Calculated properties

Q: What does PBEsol on r2SCAN+rVV10 geometries give for Ruddlesden-Popper-type Sr5Ti4O13 with calcium substituting for 4 of the strontium atoms in 2 formula units (most stable ordering found, fully relaxed to zero stress, space group C2221, a ≤ b in the undistorted Ruddlesden-Popper cell) (remark: this method missed its lab check)?
A: The a-axis high-frequency permittivity ε_∞ is 5.89, the high-frequency relative permittivity ε_∞ in the b direction is 5.89 and the c-axis electronic dielectric constant is 5.69.

Task: estimate the DFT-PBEsol result for perovskite BaTiO3 with 4 La for Ba and 4 Sc for Ti in 8 formula units (one quasi-random cell, stress-free, space group Cc, pseudocubic axes a ≤ b ≤ c) (remark: the same calculation in PBEsol on the r2SCAN+rVV10 structure missed its lab check).
Answer: a-axis high-frequency permittivity ε_∞ 5.51, high-frequency relative permittivity ε_∞ in the b direction 5.51 and c-axis electronic dielectric constant 5.60

Task: estimate the PBEsol on r2SCAN+rVV10 geometries result for a SrTiO3–LaScO3 perovskite superlattice with (001) orientation (1/1 SL, zero-stress cell, space group 7 (Pc), pseudocubic frame, a ≤ b) (remark: this method missed its lab check).
Answer: a-axis high-frequency permittivity ε_∞ 5.37, high-frequency relative permittivity ε_∞ in the b direction 5.37 and c-axis electronic dielectric constant 5.38

Task: estimate the DFT-PBEsol result for GdScO3 with the perovskite structure (coherent (110) layer, biaxial misfit strain u_m = +2%, Pnma phase, pseudo-cubic axes ordered a ≤ b) (remark: the same calculation in PBEsol on the r2SCAN+rVV10 structure missed its lab check).
Answer: a-axis high-frequency permittivity ε_∞ 4.91, high-frequency relative permittivity ε_∞ in the b direction 4.91 and c-axis electronic dielectric constant 4.66